{"formula": "α-cristobalite SiO2(101) with 4.9 single silanols per nm²", "case": "band of the O-H stretch of hydrogen-bonded OH bonded to Ge (one mode per cell) at the reacting site after the step Ge-O-H* + HfCl4 → Ge-O-HfCl3* + HCl (earlier: GeCl4 binds at O-H and loses Cl as HCl, then H2O replaces the grafted group's Cl with OH, releasing HCl (three times)), 1.6 nm² cell", "xc": "rev-vdW-DF2", "remark": "not checked against measurements; the product may have lower forms", "out-of-plane IR intensity per cell [km/mol]": 10}